First-principles data

the surface reaction CH3CH(CH3)CH3_ads → CH3C(CH3)CH3_ads + H_ads on single-crystal Ru(0001) was studied in rev-vdW-DF2 (remark: not checked against measurements), where its energy of reaction with all species adsorbed separately equals 0.03 eV.

Within optB88-vdW//r2SCAN+rVV10, the reaction MoO2Cl2 → MoO2Cl* + Cl* at a full inhibitor layer of (dimethylamino)trimethylsilane (bound by SiMe3(NMe2) → SiC5H14N* + ½ H2; 2.0 per nm²), less one molecule per cell, on bare molybdenum(110) (1.54 nm² of surface per supercell) (remark: not checked against measurements) is found to have a reaction energy before product desorption, relative to the separated reactants of -4.96 eV.